Computed values

When Mg_In near the a-Al2O3/a-In3GaZn2O8 interface (2.4 Å into the a-In3GaZn2O8 from interface 1) is calculated with HSE06 hybrid DFT (remark: one site in one model; a metastable level; the glass itself may hold the carrier; this method missed its lab check), the thermodynamic charge-state transition energy (0/-1) measured from the valence band top of amorphous In3GaZn2O8 is 0.94 eV.
When gaseous MnBr3⁻ (sextet, anion of: manganese tribromide) is calculated with ωB97X-D3(BJ), the energy of zero-point vibrations is 0.059 eV.
When the gas-phase dissociative ionization e⁻ + ZnH(NHtBu) → Zn(NHtBu)⁺ + H + 2 e⁻ is calculated with ωB97M-V//ωB97X-D3(BJ) (remark: not checked against measurements), the thermodynamic energy threshold E_thr at 0 K is 10.92 eV.
We ran LAK ΔSCF on r²SCAN geometries on an In atom (with a share of the trapped electrons; neighbours O at 2.11, 2.21, 2.30 and 2.38 Å; nearest metal Zn at 2.86 Å; 1.42 Å from the defect) at an O vacancy holding one H (charge -1; as H on metal; the missing O was bonded to 1 In and 3 Zn; nearest metals In at 1.4 Å, Zn at 1.8 Å, Zn at 2.1 Å, Zn at 2.7 Å and Zn at 3.3 Å) in amorphous In-Zn oxide (In:Zn = 1:3) (remark: not checked against measurements; a learned potential made the glass; it may ionize in a larger cell; metals trap two of the electrons, and in HSE06 such forms are almost never as stable as charge +1; without the cell's charged background, about 0.2 eV higher per unit of positive charge) and found that its ΔBE(In 3d) relative to the In mean in the defect-free film is -0.57 eV.
We ran r2SCAN meta-GGA on a Ga atom (bonded to 5 O at 1.85 to 2.30 Å) in a-InGaZnO (In:Ga:Zn = 4:1:1) (quenched, defect-free, sample ID 1) (remark: such values missed their lab check; a learned potential made the glass; the sign means little, as η is near 1) and found that its ⁷¹Ga C_Q is -17.8 MHz and its asymmetry parameter η of the electric field gradient tensor is 0.95.
We ran r²SCAN with semicore states on an O atom (bonded to 1 In and 3 Zn at 1.90 to 2.17 Å) in a-InGaZnO4 cooled at a rate of 3 × 10¹² K/s (quenched, defect-free, sample ID 4) (remark: such values missed their lab check; a learned potential made the glass) and found that its C_Q(¹⁷O) is -1.03 MHz.
When the aqueous cleavage of the Ge-Si bond of GeH(SiH3)(OH)-SiH3 (a cluster model of SiGe) by HF (3 further explicit waters, etchant at 1 mol/L, associative path) is calculated with LC-ωPBE-D3(BJ)/SMD//B3LYP-D4 (remark: this method missed its lab check), the complexation free energy at 25 °C (reactant complex minus separated reactants) is 14.8 kJ mol⁻¹, the Gibbs free energy of the first transition state (Ge-F bond formation and 4 H transfers) relative to the separated reactants at 25 °C is 60.5 kJ mol⁻¹, the ΔG of the adduct intermediate with respect to the separate reactants at 25 °C is 9.0 kJ mol⁻¹, the free energy of the second transition state (Ge–Si bond breaking and 2 hydrogen transfers) with respect to the isolated reactants at 25 °C is 167.8 kJ mol⁻¹ and the ΔGPC relative to isolated reactants (T = 25 °C) is -2.9 kJ mol⁻¹.
We ran transition-state theory on rev-vdW-DF2//r²SCAN+rVV10 on the reaction C3H9OSi* + H* → C3H10OSi at a full inhibitor layer of (dimethylamino)trimethylsilane (bound by SiMe3(NMe2) + H* → SiC3H9* + C2H7N; 3.9 per nm²) on amorphous Ta2O5 with 4.7 OH/nm² (1.27 nm² surface unit cell) (remark: r2SCAN+rVV10 missed its lab check on layers' densities and losses; one patch of a glass that a learned potential made; the loss may only thin the layer; the slab has a lower form) and found that its log10(r_net / s⁻¹) per site at 150 °C, competing reactions neglected is 1.1, its log10(r_net / s⁻¹) per site at 250 °C, competing reactions neglected is 3.3, its log10(r_net / s⁻¹) per site at 350 °C, competing reactions neglected is 4.8 and its log10(r_net / s⁻¹) per site at 450 °C, competing reactions neglected is 5.9.
When MoCl5 adsorbed on a-MoO3 surface (4.1 OH nm⁻²) representing the native oxide of molybdenum (at a gas pressure of 10 Pa, in a 1.46 nm² simulation cell) is calculated with transition-state theory on rev-vdW-DF2//r²SCAN+rVV10 (remark: not checked against measurements; one patch of a glass that a learned potential made), the log10(equilibrium coverage) of the molecularly adsorbed species at 250 °C, as a fraction of sites and with reactions neglected is -4.6.
When Pca2₁ ZrO2 with Mg on 3.12% and Ta on 6.25% of the cation sites (zero stress, single Zr29Ta2MgO64 SQS, single domain, axis 1 ∥ long axis, axis 3 ∥ P (fluorite reference)) is calculated with r²SCAN+rVV10 (remark: not checked against measurements), the piezoelectric tensor element e33 is -1.68 C m⁻², the piezoelectric tensor element e31 is -1.86 C m⁻², the piezoelectric tensor element e32 is -1.91 C m⁻², the piezoelectric tensor element e15 is -0.28 C m⁻² and the piezoelectric tensor element e24 is 0.73 C m⁻².
We ran r²SCAN+rVV10//rev-vdW-DF2 on OH adlayer on the Rh(211) surface (1.07 nm² surface supercell) (remark: at best metastable in rev-vdW-DF2; the slab's lower magnetic state isn't used) and found that its ΔEf per adsorbate at 9.4 nm^-2 vs. H2O(g) and H2(g), mean is -0.33 eV.
When the etch step (*N)2(*NH)SiF + HF(g) + HF(g) → (*N)2SiF2···*NH2 + HF(g) (HF adding across the Si-N back bond (to *NH), with a second HF as the proton's relay) on (0001) surface of β-Si3N4 terminated by F (6.0 nm⁻²) and NH (6.0 nm⁻²) (1.50 nm² supercell) is calculated with r²SCAN+rVV10, the Si-F distance at the transition state (a bond that the reaction forms) is 2.39 Å, the F-H distance at the transition state (a bond that the reaction forms) is 1.14 Å, the N-H distance at the transition state (a bond that the reaction forms) is 1.07 Å, the F-H distance at the transition state (a bond that the reaction breaks, shorter of two) is 1.16 Å, the F-H distance at the transition state (a bond that the reaction breaks, longer of two) is 1.63 Å and the lower bound for the imaginary wavenumber at the transition state is 201 cm^-1.
When Pca2₁ HfO2 with La on 6.25% and Ta on 6.25% of the cation sites (single-domain (001) epitaxial film at +2% in-plane biaxial strain, single Hf28La2Ta2O64 SQS, 1 ∥ long axis, 3 ∥ polarization defined relative to the fluorite phase) is calculated with DFT-LDA (remark: not checked against measurements), the elastic stiffness constant C11 is 287 GPa, the elastic stiffness constant C22 is 374 GPa, the elastic stiffness constant C33 is 344 GPa, the elastic stiffness constant C23 is 119 GPa, the elastic stiffness constant C13 is 89 GPa and the elastic stiffness constant C12 is 100 GPa.
We ran r2SCAN meta-GGA on the point defect C_i in m-hafnia (charge +1, C1 symmetry, local vibrational mode: the 2nd highest of 2, an asymmetric O-C-O stretch) (remark: its lab check passed, but had no case like this) and found that its change in harmonic wavenumber when the defect's carbon-12 atom is replaced by carbon-13 is -19.1 cm^-1.
We ran optB88-vdW//rev-vdW-DF2 on the loss of one N atom from adsorbed NH2N to the Ru(10-15) surface, leaving NH2* and N* (remark: the same calculation in rev-vdW-DF2 missed its lab check) and found that its intrinsic activation energy of the surface step, from the adsorbed reactant is 0.22 eV.
We ran HSE06+rVV10 on r²SCAN+rVV10 geometries on one Ru adatom on free-standing monolayer 1H-MoS2 with two S vacancies, one per face at the closest possible separation, under 6% biaxial tensile strain (remark: the same calculation in r2SCAN+rVV10 missed its lab check) and found that its adsorption energy at the most stable site, relative to the isolated atom (positive = bound) is 6.53 eV, its ETS (through-sheet penetration, free atom = 0) is -6.14 eV, its energy change from an adatom on the pristine sheet to the most stable site is -3.51 eV and its transition-state energy of through-layer migration, adatom on the pristine layer as reference is -3.12 eV.
We ran r²SCAN+rVV10 + harmonic transition-state theory on rescaled r²SCAN geometries and vibrations on O interstitial migration in titanium monosilicide (space group Pnma, orthorhombic) ([001] direction, where diffusivity is lowest) (remark: not checked against measurements; most of the impurity would be trapped at vacancies, so a measured diffusivity would be lower) and found that its base-10 logarithm of the diffusivity D (m²/s) at 100 °C is -24.3, its base-10 logarithm of the diffusivity D (m²/s) at 400 °C is -16.3, its base-10 logarithm of the diffusivity D (m²/s) at 800 °C is -12.6, its diffusion Ea (local Arrhenius slope, 400 °C) is 1.32 eV and its log10 of the diffusion pre-exponential factor D0 (m²/s) at 400 °C is -6.4.
We ran DFT (PBEsol) on C on Si's site in TiSi2 (space group Fddd) (with a the shortest axis and c the longest) (remark: not checked against measurements) and found that its ΔEf relative to the most stable C site (Ti-rich limit set by E_f = 0 for a native defect) is 0.34 eV, its ΔEf relative to the most stable C site (Si-rich limit set by E_f = 0 for a native defect) is 2.11 eV and its formation energy relative to the most stable C site, at the midpoint of the chemical potential range is 1.23 eV.
When an O vacancy with added 2 H near the interface of amorphous SiO2 on amorphous InGaZnO4 (model 2) (1.7 Å into the a-SiO2 from interface 1) is calculated with r2SCAN meta-GGA (remark: one site in one model; includes a wider rearrangement of the stack; the passivant doesn't stay bonded at the defect; binding against interstitial H probably comes from the glass's unlike sites, not an attraction; an unsure charge correction; its depth differs with its charge; not checked against measurements), the binding energy relative to 2 separated H interstitials 5.0 Å deep in amorphous SiO2 (positive for binding), with the Fermi level at the a-InGaZnO4 midgap is 2.35 eV.
We ran r²SCAN+rVV10//rev-vdW-DF2 on the reaction Al(C2H5)3Cl* + ScCp2* → Sc(C2H5)Cp2* + Al(C2H5)2Cl* on Al/Sc-terminated Al3Sc(111) (remark: the same calculation in rev-vdW-DF2 missed its lab check; close to its periodic image, so may depend on the cell's size; only an estimate, as no saddle converged) and found that its activation energy Ea (reference: reactants adsorbed separately) is 0.59 eV.
We ran HSE06 on r²SCAN geometries on SnO2 (P42/mnm) with Si on 6.25% of the Sn sites (1.7×10²¹ cm⁻³) (periodic array of neutral dopants, at the undoped r2SCAN lattice, no spin-orbit coupling) (remark: not checked against measurements) and found that its VBM energy of the doped crystal relative to the pristine VBM, after alignment at the host cores is 0.198 eV, its VBM spectral weight is 87 %, its proportion of the VBM wavefunction residing on Si is 0.0 %, its host-core-aligned shift of the conduction band minimum (CBM) with doping is -0.065 eV, its CBM spectral weight is 99 % and its percentage contribution of silicon to the conduction band minimum (CBM) is 2.1 %.
We ran transition-state theory on HSE06-D3(BJ)//r²SCAN+rVV10 with a ωB97M-V cluster correction on the etch step (*O)3Si(OH) + H2O(g) → (*O)2Si(OH)2 + *OH (H2O breaking the Si-O back bond, with a neighbouring group of the surface as the proton's relay) on α-cristobalite SiO2(101) with 4.9 single silanols per nm² (1.63 nm² cell) (remark: r2SCAN+rVV10 missed its lab check on barriers; a higher saddle may lie on the way; a lower path may exist) and found that its base-10 logarithm of the reaction rate in s⁻¹ per unoccupied site, starting from the gaseous reactant at 1 Torr and 25 °C is -29.2, its base-10 logarithm of the reaction rate in s⁻¹ per unoccupied site, starting from the gaseous reactant at 1 Torr and 250 °C is -16.2, its base-10 logarithm of the reaction rate in s⁻¹ per unoccupied site, starting from the gaseous reactant at 1 Torr and 600 °C is -9.3, its log10 of the forward rate constant (s⁻¹) at 25 °C, starting from the adsorbed reactant is -28.9, its log10 of the forward rate constant (s⁻¹) at 250 °C, starting from the adsorbed reactant is -11.4 and its log10 of the forward rate constant (s⁻¹) at 600 °C, starting from the adsorbed reactant is -2.2.
When molecular O2 trapped interstitially in an amorphous In/Ga/Zn oxide, In:Ga:Zn = 10:1:1 (at a site next to a void, relaxing in charge state 0 to triplet O2 with one O–Zn bond of 2.49 Å and the other O not bonded to any metal) is calculated with DD-PBE0 (remark: a learned potential made the glass; not checked against measurements, and a related check on crystals missed; one site in one model; includes a lasting rearrangement of the glass), the effective two-electron correlation energy (U_eff) is -0.70 eV.
When HfO2:Ca (3.12 cat%) in the monoclinic P21/c phase with compensating V_O on 1.56% of sites (in-plane cell vectors of the polar phase's (111) plane scaled by -1% biaxial strain, own orientation of lowest energy, one special quasi-random Hf31CaO63 cell) is calculated with r²SCAN+rVV10 (remark: the monoclinic phase is strongly distorted), the Bader charge of Ca (average) is 1.58 e, the Bader charge of Hf (average) is 2.73 e and the Bader charge of O (average) is -1.37 e.
We ran HSE06 (partly with r²SCAN force constants) + T-matrix and Boltzmann transport on Y on Ga's site in zinc-blende GaAs (space group F-43m) (neutral, 1e20 defects/cm³) (remark: the same calculation in r2SCAN missed its lab check; from a small supercell, whose images affect the defect strongly) and found that its average rate of phonon scattering by defects at 0.5 THz is 0.15 ns⁻¹, its average rate of phonon scattering by defects at 1 THz is 4.2 ns⁻¹, its average rate of phonon scattering by defects at 1.5 THz is 200 ns⁻¹, its average rate of phonon scattering by defects at 2 THz is 100 ns⁻¹, its average rate of phonon scattering by defects at 3 THz is 50 ns⁻¹ and its average rate of phonon scattering by defects at 4 THz is 4.1 ns⁻¹.
When anti-site disordering in AlCu (space group C2/m, monoclinic) (long-range order parameter S = 0.50, with 1 fully ordered and 0 fully disordered) is calculated with DFT (PBEsol) (remark: not fully relaxed), the minimum Al–Al nearest-neighbor distance is 2.50 Å, the d_min(Al–Cu) is 2.31 Å and the minimum Cu–Cu nearest-neighbor distance is 2.36 Å.
When the aqueous cleavage of the Si-H bond of Si(OSiH3)(SiH3)(OH)-H (a cluster model of silicon with oxygen) by water (model with 3 extra explicit waters, reacting associatively in pure water) is calculated with ωB97M-V/SMD//B3LYP-D4 (remark: this method missed its lab check; the change with temperature is unreliable), the Gibbs free energy barrier at 80 °C (largest rise from the reactants or any preceding minimum) is 103.4 kJ mol⁻¹, the log10 of the reaction rate per bond in 1/s from the Eyring equation for pure water at 80 °C is -2.4, the Gibbs free energy barrier at 160 °C (largest rise from the reactants or any preceding minimum) is 117.7 kJ mol⁻¹ and the log10 of the reaction rate per bond in 1/s from the Eyring equation for pure water at 160 °C is -1.2.
When one CO molecule in BPSG with an atomic ratio B:P:Si = 3:2:14 (modeled as Si28B6P4O75) (most favorable site in one cell, center to nearest glass atom 2.84 Å before insertion, shortest contact after insertion 2.89 Å for O–O, no thermal motion) is calculated with r²SCAN+rVV10 (remark: the glass is a bond-switching model), the harmonic vibrational frequency of the guest's highest mode with the glass atoms frozen is 2190 cm^-1, the 2nd highest harmonic vibrational wavenumber of the guest in the rigid glass is 170 cm^-1, the 3rd highest harmonic normal-mode frequency of the gas species with the glass network fixed is 140 cm^-1, the harmonic vibrational frequency of the guest's 4th highest mode with the glass atoms frozen is 120 cm^-1, the harmonic vibrational frequency of the guest's 5th highest mode with the glass atoms frozen is 80 cm^-1 and the harmonic vibrational frequency of the guest's 6th highest mode with the glass atoms frozen is 40 cm^-1.
When the (001) surface plane of vanadium trialuminide (space group I4/mmm, tetragonal) (outer planes as cut: AlV/Al2/AlV/Al2 at depths of 0.0/2.1/4.1/6.2 Å, axes: 3.8 × 3.8 × 8.3 Å) is calculated with rev-vdW-DF2 (remark: not checked against measurements), the WF is 4.58 eV.
When Fd-3m diamond containing 2.8×10²¹ cm⁻³ of substitutional N (1.56% of all C sites) (ordered neutral dopants, r2SCAN lattice parameters of the pristine host, site symmetry 3m, spin-orbit coupling neglected) is calculated with r2SCAN meta-GGA (remark: not checked against measurements), the VBM energy of the doped crystal relative to the pristine VBM, after alignment at the host cores is -0.033 eV, the VBM spectral weight is 96 %, the proportion of the VBM wavefunction residing on N is 3.7 %, the Ev(minority spin) − Ev(majority spin) is 0.038 eV, the host-core-aligned shift of the conduction band minimum (CBM) with doping is -0.089 eV and the CBM spectral weight is 81 %.
When an O atom (neighbours Ga at 1.83 Å (which has 4 O), Ga at 1.86 Å (3 O), Zn at 1.93 Å (4 O); 2.71 Å from the defect) at an O vacancy (charge 0; the missing O was bonded to 3 In and 1 Ga; nearest metals Ga at 1.8 Å, In at 2.0 Å, In at 2.4 Å, In at 2.5 Å and Ga at 3.5 Å) in a-InGaZnO (In:Ga:Zn = 2:1:2) is calculated with LAK on r²SCAN geometries (remark: such values missed their lab check; a learned potential made the glass), the C_Q(¹⁷O) is 3.75 MHz and the asymmetry parameter η of the electric field gradient tensor is 0.41.
We ran r²SCAN-D4/SMD//B3LYP-D4 on the aqueous Ge(SiH3)(OH)2-SiH3 + F⁻ reaction (Ge–Si cleavage, SiGe cluster model) (1 further explicit water, etchant at 1 mol/L, associative path) (remark: this method missed its lab check; with so few waters the separated reactants lie too high, so the etchant seems too reactive; ωB97M-V's barriers for Ge and SiGe are far above those from measured etch rates) and found that its Gibbs free energy barrier at 25 °C (largest rise from the reactants or any preceding minimum) is 87.8 kJ mol⁻¹ and its log10 of the Eyring rate constant per bond (s⁻¹) at 25 °C and 1 M etchant is -2.6.